Computed values

Q: What does r2SCAN meta-GGA give for Li2AuSb [F-43m] (r2SCAN structure) (remark: the lattice has imaginary phonons at 295 K in one or more functionals)?
A: The vF (Fermi-surface average) is 5.75 ×10⁵ m/s.

Task: estimate the HSE06 hybrid DFT result for RbCu4S3 [No. 123] (r²SCAN geometry).
Answer: vF (Fermi-surface average) 3.70 ×10⁵ m/s

Q: What does r2SCAN + spin-orbit coupling give for MgHg [Pm-3m] (r2SCAN structure)?
A: The vF (Fermi-surface average) is 14.6 ×10⁵ m/s.

Task: estimate the DFT (PBEsol) result for MoNiP8 [No. 163] (r²SCAN geometry).
Answer: vF (Fermi-surface average) 2.84 ×10⁵ m/s

Q: What does r2SCAN meta-GGA give for LiPtAl2 [No. 225] (r²SCAN geometry)?
A: The vF (Fermi-surface average) is 11.2 ×10⁵ m/s.

Task: estimate the HSE06 hybrid DFT result for PtHg2 [P4/mmm] (r2SCAN structure) (remark: the lattice has imaginary phonons at 295 K in one or more functionals).
Answer: vF (Fermi-surface average) 13.1 ×10⁵ m/s

Task: estimate the DFT (PBEsol) result for SrOs2P2 [No. 139] (r²SCAN geometry).
Answer: vF (Fermi-surface average) 5.23 ×10⁵ m/s

Q: What does r2SCAN meta-GGA give for L12 Ni3Ge (r²SCAN geometry)?
A: The vF (Fermi-surface average) is 1.87 ×10⁵ m/s.

Q: What does r2SCAN meta-GGA give for SrNi2Al9 [P6/mmm] (r2SCAN structure)?
A: The vF (Fermi-surface average) is 6.86 ×10⁵ m/s.

Task: estimate the r2SCAN + spin-orbit coupling result for YAuSi [No. 194] (r²SCAN geometry).
Answer: vF (Fermi-surface average) 5.33 ×10⁵ m/s

Q: What does LAK give for Pd3As [No. 82] (r²SCAN geometry)?
A: The vF (Fermi-surface average) is 3.67 ×10⁵ m/s.

Q: What does LAK give for CaAu [No. 63] (r²SCAN meta-GGA geometry, axes labelled b, c, a from longest to shortest)?
A: The vF (Fermi-surface average) is 6.85 ×10⁵ m/s.

Task: estimate the r2SCAN meta-GGA result for La3TiBi5 [No. 193] (r²SCAN geometry) (remark: without dispersion, so weakly bound layers or chains may lie too far apart).
Answer: vF (Fermi-surface average) 6.71 ×10⁵ m/s

Q: What does r2SCAN meta-GGA give for NbPtGe [No. 62] (r²SCAN geometry, b < a < c setting)?
A: The vF (Fermi-surface average) is 3.10 ×10⁵ m/s.

Task: estimate the r2SCAN + spin-orbit coupling result for MgHg2 [No. 139] (r²SCAN geometry).
Answer: vF (Fermi-surface average) 12.0 ×10⁵ m/s

Task: estimate the r2SCAN + spin-orbit coupling result for LaIrAs [I41md] (r2SCAN structure).
Answer: vF (Fermi-surface average) 3.80 ×10⁵ m/s

Q: What does HSE06 hybrid DFT give for La2H5 [I41/amd] (r2SCAN structure)?
A: The vF (Fermi-surface average) is 5.56 ×10⁵ m/s.

Task: estimate the r2SCAN + spin-orbit coupling result for C14 WBe2 (r²SCAN geometry).
Answer: vF (Fermi-surface average) 3.66 ×10⁵ m/s

Task: estimate the r2SCAN meta-GGA result for YAu2Si2 [No. 139] (r²SCAN geometry).
Answer: vF (Fermi-surface average) 8.81 ×10⁵ m/s

Task: estimate the HSE06 hybrid DFT result for LaPd2Al2 [No. 129] (r²SCAN geometry).
Answer: vF (Fermi-surface average) 5.59 ×10⁵ m/s

Task: estimate the LAK result for B2 SrCd (r²SCAN geometry).
Answer: vF (Fermi-surface average) 7.68 ×10⁵ m/s

Task: estimate the HSE06 hybrid DFT result for LaSn [No. 63] (r2SCAN cell and atomic positions, with b > a > c).
Answer: vF (Fermi-surface average) 4.96 ×10⁵ m/s

Q: What does DFT (PBEsol) give for Ni6Si2B [P-62m] (r2SCAN structure)?
A: The vF (Fermi-surface average) is 4.04 ×10⁵ m/s.

Task: estimate the r2SCAN meta-GGA result for Cu3Al [No. 59] (r²SCAN meta-GGA geometry, axes labelled b, c, a from longest to shortest).
Answer: vF (Fermi-surface average) 10.5 ×10⁵ m/s

Q: What does r2SCAN meta-GGA give for Cr5B3 [No. 140] (r²SCAN geometry)?
A: The vF (Fermi-surface average) is 3.35 ×10⁵ m/s.

Task: estimate the r2SCAN meta-GGA result for LaPtGa [No. 62] (r²SCAN geometry, b < a < c setting).
Answer: vF (Fermi-surface average) 4.34 ×10⁵ m/s

Q: What does LAK give for Y3Ge4 [No. 63] (r2SCAN-optimized geometry with lattice parameters a < b < c)?
A: The vF (Fermi-surface average) is 5.72 ×10⁵ m/s.

Q: What does LAK give for YPd2Al [P63/mmc] (r2SCAN structure)?
A: The vF (Fermi-surface average) is 6.50 ×10⁵ m/s.

Task: estimate the DFT (PBEsol) result for Y3Cu4Ge4 [No. 71] (r2SCAN-optimized geometry with lattice parameters a < b < c).
Answer: vF (Fermi-surface average) 6.05 ×10⁵ m/s

Q: What does DFT (PBEsol) give for Heusler LuPd2In [No. 225] (r²SCAN geometry)?
A: The vF (Fermi-surface average) is 7.73 ×10⁵ m/s.

Task: estimate the LAK result for L21 YPd2In (r²SCAN geometry) (remark: the lattice has imaginary phonons at 295 K in one or more functionals).
Answer: vF (Fermi-surface average) 7.27 ×10⁵ m/s

Task: estimate the LAK result for L12 scandium trialuminide (r²SCAN geometry).
Answer: vF (Fermi-surface average) 9.73 ×10⁵ m/s